DFT results

r2SCAN meta-GGA predicts that an O atom (neighbours Zn at 1.89 Å (which has 4 O), In at 2.18 Å (5 O), In at 2.20 Å (5 O), In at 2.24 Å (6 O); 2.63 Å from the defect) at interstitial H (charge -1; as H on metal; nearest metals In at 1.8 Å, In at 2.3 Å, Ga at 3.2 Å, Zn at 3.5 Å and Ga at 3.5 Å) in reduced-density amorphous InGaZnO4 (ρ = 5.53 g cm⁻³) (remark: such values missed their lab check; a learned potential made the glass; usually not the lowest form at this charge) has a quadrupole coupling C_Q of ¹⁷O of 1.02 MHz and a field-gradient asymmetry η of 0.59.